| Crystal | Space group | Method | Result |
|---|---|---|---|
| SrCaRhAgN | Pmmm | MACE-MPA-0 (machine-learned potential) | bulk elastic modulus 54 GPa |
| rhombohedral VCr3MgS8 | R3m, No. 160 | HSE06 | calculated largest spacing between adjacent energy levels near the Fermi level 0.859 eV; calculated E_LUMO − E_HOMO 0.859 eV; largest local magnetic moment (spin contribution) 3.023 μB |